| Formula | Space group | Case | Theory | Energy relative to the unstrained cell [meV/atom] | Mean in-plane stress, positive in tension [GPa] |
|---|---|---|---|---|---|
| galena (PbS) | Fm-3m | -1.5% biaxial strain in the (001) plane | DFT (PBEsol) | 6.339 | -2.676 |
| zinc-blende gallium(III) arsenide | - | biaxially strained by +2.4% in the (001) plane, cell otherwise fixed | GFN1-xTB (tight binding) | 9.963 | 2.655 |